According to HSE06, the (100) surface of Rh2Pt intermetallic (space group I4/mmm, no. 139) (4.1 Å thick layer) has a work function of 4.7 eV.
At the HSE06 level, the (001) surface of Pd2Au8Ag intermetallic (space group C2/m, no. 12) (12.3 Å thick layer) shows a work function of 4.8 eV.
At the r2SCAN level, the (11-20) surface of V4AuAlC2 (space group P-6m2) (7.2 Å film) shows a work function of 4.0 eV.
At the vdW-DF2 level, a (11-20) slab of SrCu3 intermetallic (t ≈ 10 Å, outermost Cu atoms replaced with Au) shows a work function of 3.9 eV.
At the mBEEF level, a 2D sheet of Ti2VSe6 (titanium vanadium selenide) (space group C2/m, no. 12) (2 ML) shows a work function of 6.0 eV.
At the r2SCAN level, the (001) surface of Sc2NO (space group C2/c) (8.9 Å film) shows a work function of 1.6 eV.
At the PBEsol level, the (110) surface of Pt5Au intermetallic (space group P4/mmm, no. 123) (7.9 Å thick layer) shows a work function of 5.7 eV.
At the PBEsol level, the (110) surface of Mg2Zr2Ti intermetallic (space group I4/mmm, no. 139) (4.3 Å thick layer) shows a work function of 3.7 eV.
At the r2SCAN level, the (010) surface of La2PtCuGe4 (space group Amm2) (8.7 Å film) shows a work function of 3.8 eV.
At the HSE12 level, the (001) surface of LaPb intermetallic (space group I4_1/amd, no. 141) (16.6 Å thick layer) shows a work function of 3.0 eV.
At the r2SCAN level, the (010) surface of MgLa2Co2 intermetallic (space group Immm, no. 71) (8.6 Å thick layer) shows a work function of 3.3 eV.
According to HSE12s, a (010) slab of ZrRuIn intermetallic (thickness ≈ 12 Å, indexed as {001} in the underlying tetragonal cell, Zn substituted for the outermost In) has a work function of 2.9 eV.
According to PBEsol, the (001) surface of CaIrP (space group P213) (9.2 Å film) has a work function of 4.0 eV.
According to r2SCAN, the (010) surface of Na2TiNi2S4 (sodium titanium nickel sulfide) (space group C2/m, no. 12) (7.0 Å thick layer) has a work function of 4.8 eV.
At the PBEsol level, the (101) surface of Ta3Nb2Au (space group P4/mmm) (12.6 Å film) shows a work function of 3.7 eV.
According to HSEsol, a (11-20) slab of Ti2GaN (titanium gallium nitride) (≈9-Å-thick layer with the outermost Ti substituted by Hf, indices in the ordered crystal's lattice basis) (remark: doubtful: this k-mesh is coarse for a metal) has a work function of 3.4 eV.
According to r2SCAN, the (10-11) surface of Fe3Ga2 (space group R-3m) (12.5 Å film) has a work function of 4.4 eV.
According to PBEsol, the (100) surface of SrIr2Si2 (space group I4/mmm) (12.3 Å film) has a work function of 4.1 eV.
According to HSE06, the (001) surface of FeAlGe (iron aluminum germanide) (space group P4/nmm, no. 129) (5.5 Å thick layer) has a work function of 4.0 eV.
At the r²SCAN+SOC level, L10 PtV(110) surface (13.2 Å thick layer) shows a work function of 4.7 eV.
At the r2SCAN level, the (100) surface of SrPdZnGa2 (space group I-4m2) (6.6 Å film) shows a work function of 3.5 eV.
At the rev-vdW-DF2 level, the (111) surface of Rh3Sn intermetallic (space group Pm-3m, no. 221) (4.5 Å thick layer) shows a work function of 4.9 eV.
According to HSE12s, the (001) surface of AgCu4 intermetallic (space group P4/nmm, no. 129) (17.1 Å thick layer) (remark: doubtful) has a work function of 4.4 eV.
According to HSE12s, hexagonal dichromium nitride(10-10) surface (8.2 Å thick layer) has a work function of 4.5 eV. In the lab, Cr2N (P-31m) shows a work function of 3.45 eV (film, ion-plasma coating, glow-discharge cleaned, contact potential difference).